bare TiN(100), C atom (bonded to 2 C and O, and to Ti of the surface) of intact adsorbed hexafluoroacetylacetone (enol), coverage 0.86 per nm²
functional: RPBE ΔSCF on r2SCAN+rVV10 geometries
remark: its lab check passed, but had no case like this; at best metastable, as a reacted form is lower
C 1s XPS peak position on a Fermi-referenced binding-energy scale calibrated with one measured line: 285.87 eV

isolated neutral H–Ba atom pair, most stable electronic state found, E = 0 for the dissociated atoms
functional: scalar-relativistic Hartree-Fock
remark: not checked against measurements
pair interaction energy at an interatomic distance of 0.05 Å: 10383.6 eV
pair interaction energy at an interatomic distance of 0.07 Å: 6480.4 eV
pair interaction energy at an interatomic distance of 0.1 Å: 3763.5 eV
pair interaction energy at an interatomic distance of 0.125 Å: 2615.7 eV
pair interaction energy at an interatomic distance of 0.15 Å: 1923.2 eV
pair interaction energy at an interatomic distance of 0.2 Å: 1157.3 eV

substitutional N atom in the top layer of Ti(0001), N moves off-site on relaxation
functional: r2SCAN+rVV10 on rescaled rev-vdW-DF2 geometries
remark: the same calculation in rev-vdW-DF2 missed its lab check on pure metals; magnetic, but relaxed without spin
substitution energy E$_{sub}$ with NH$_{3}$ gas minus 3/2 H$_{2}$ as the N reservoir and solid Ti as the Ti reservoir: -1.93 eV
E$_{seg}$ (vs. equivalent site 4.5 Å deep, negative when this site is preferred): -1.45 eV

cubic ScAl [Pm$\bar{3}$m], 0.2 at% Al above stoichiometry
functional: PBEsol + transition-state theory with r2SCAN vibrations
remark: the same calculation in r2SCAN missed its lab check on diffusion in compounds; a lower path may exist
E$_{a}$ of the net-transport (non-tracer) diffusivity of Al at 300 °C: 1.69 eV
log10 of the mass-transport (non-tracer) diffusion coefficient of Al in cm²/s at 100 °C: -29.5
log10 of the mass-transport (non-tracer) diffusion coefficient of Al in cm²/s at 300 °C: -21.5
log10 of the mass-transport (non-tracer) diffusion coefficient of Al in cm²/s at 400 °C: -19.3

wz-AlN with a cation-site B concentration of 16.7%, (0001) film, 0% biaxial strain, one Al$_{40}$B$_{8}$N$_{48}$ SQS
functional: r2SCAN+rVV10
remark: not checked against measurements
cell length a: 3.018 Å
c: 4.842 Å

gas-phase reaction Mo(PhEt)2 → Mo(PhEt) + PhEt, PhEt: ethylbenzene
functional: PBE0-D3(BJ)
shortest Mo-C bond length to the leaving ligand in the reactant: 2.261 Å
longest Mo-C bond length to the leaving ligand in the reactant: 2.272 Å
sum of Wiberg-Mayer bond orders to the leaving ligand: 2.02
QTAIM charge of the leaving ligand in the reactant: -0.47 e
vertical bond dissociation energy, electronic energy only: 397 kJ/mol

amorphous phase of In-Ga-Zn-O with 1:1:2 cation stoichiometry, O atom (bonded to 1 In, 2 Ga and 1 Zn at 1.85 to 2.31 Å), pristine, quenched model 3
functional: HSE06 on r2SCAN geometries
remark: such values missed their lab check; a learned potential made the glass
C_Q(¹⁷O): 3.42 MHz

atomic H adsorbed on hydroxylated MgO(111), with 13.1 bridging OH per nm², 1.09 adsorbates per nm²
functional: rev-vdW-DF2//r2SCAN+rVV10
remark: not checked against measurements; a self-trapped state could be lower; the gap nearly closes, so it's sensitive to the cell and method
E$_{ads}$ (negative for stable adsorption): -0.74 eV
E$_{ads}$ (vs. ½ H$_{2}$): 1.69 eV

(111) surface of iridium with 25% of its fcc hollows occupied by oxygen in a 2×2 superstructure, F atom (bonded to Ir of the surface) of reacted CF2 (split into CF (on Ir and O) and F (on Ir)), adsorbate coverage of 0.98 per nm²
functional: r2SCAN on r2SCAN+rVV10 geometries
remark: other products may be lower
initial-state Bader charge of F (no core hole): -0.58 e
net Bader charge of the core-ionized fluorine atom, core-hole charge included: 0.01 e
increase in the adsorbate's Bader electron population with the core hole (an overestimate of the charge transfer): 0.47

the gas-phase reaction Mo(CO)5 + SiF(OH)(OSiH3)2 → MoH(OSiF(OSiH3)2)(CO)5, second reactant: a molecular model of a silanol beside a fluoride; surface modeled: silica
functional: PBE0-D3(BJ)//ωB97X-D3(BJ)
remark: not checked against measurements; the product's new H bridges the metal and a ligand's carbon
enthalpy of reaction at 298 K: 20.5 kJ/mol

amorphous SiBCN with 8% H (modelled as Si28B24N54C8H10), reaction Si-N + HF → Si-F + H-N of one molecule with one Si-N bond, at one 1.86 Å bond picked for a low transition state, with the attacked Si bonded to 3 N and 1 C, and the leaving N to 3 Si at angles of 107° and 119° to the bond
functional: rev-vdW-DF2 on r2SCAN+rVV10 geometries
remark: not checked against measurements; the glass is a bond-switching model; this glass's gap and easiest reactions may be those of defects
ΔE(free molecule + empty glass → pre-reaction complex): -0.84 eV

layer of I adatoms on ScSi(010) with Sc/Si termination (c < a < b setting), periodic surface cell of 1.16 square nanometres
functional: harmonic free energies on RPBE//rev-vdW-DF2
remark: not checked against measurements; rough, and ignores reactions
coverage in equilibrium with 10 Pa of I2 at 200 °C: 6.0 per nm²
coverage in equilibrium with 10 Pa of I2 at 300 °C: 5.2 per nm²
coverage in equilibrium with 10 Pa of I2 at 400 °C: 5.2 per nm²